Task: estimate the Stillinger-Weber (force field) result for Cd4Se2STe in Cm.
Answer: mean atomic volume 28 Å^3/atom

Task: estimate the HSEsol+SOC result for the BaNiGe2 (11-20) surface in R-3m (6.1-Å-thick slab).
Answer: workfunction 3.2 eV

Q: What does r2SCAN+rVV10 give for the FePd3 (11-20) surface in R-3m (6.8-Å-thick slab)?
A: The workfunction is 4.6 eV.

Q: What does r²SCAN give for the CdSn4Te5 (100) surface in I4/m (14.8-Å-thick slab)?
A: The mean density of states in a window of roughly ±0.2 eV centred on EF is 0.079 states/eV per atom.

Task: estimate the optB88-vdW result for the point defect In_Al in Ta2NiAl3 in R-3m (1 out of 12) (remark: doubtful: it includes the strain energy of another functional's geometry).
Answer: substitutional energy 1.7 eV

Task: estimate the r2SCAN+SOC result for the VMo (010) surface in Pmmn (13.0-Å-thick slab) (remark: doubtful: it includes the strain energy of another functional's geometry).
Answer: surface energy σ 2.9 J m-2

Q: What does GGA-PBEsol give for a thin (110)-oriented layer of Sr2MgZn (thickness t ≈ 8 Å)?
A: The length of lattice vector a is 5.626 Å, the b lattice parameter is 7.957 Å, the mean NN distance is 3.341 Å and the thickness t measured between outermost atomic centres is 5.847 Å.

Q: What does r²SCAN give for As substituting for S (site 2 of 3) in Hg2Zn2S3Se in Pm (1 in 12)?
A: The length of lattice vector a is 7.005 Å, the b lattice parameter is 4.043 Å, the unit cell dimension c is 7.077 Å, the mean distance between the dopant and its 4 nearest neighbours is 2.455 Å and the change in average atomic volume is 0.466 %.

Q: What does r²SCAN give for the point defect Zn_Ru in orthorhombic ruthenium diboride (1 out of 8)?
A: The mean density of states in a window of roughly ±0.4 eV centred on EF is 0.245 states/eV per atom.

Task: estimate the PET-OMAD-S (machine-learned potential) result for a neutral N vacancy (next to 3 Sc and 3 Y) in YSc2AlN4 in R-3m (32-atom cell, from the pure elements).
Answer: ΔEf 4.1 eV

Q: What does HSE give for Pd2AgAuSb8 in I4/mmm (remark: doubtful: it includes the strain energy of another functional's geometry)?
A: The E_f is -0.1 eV atom⁻¹.

Task: estimate the r²SCAN result for Zr5C2N3 in I4/mmm.
Answer: mean atomic volume 12 Å^3/atom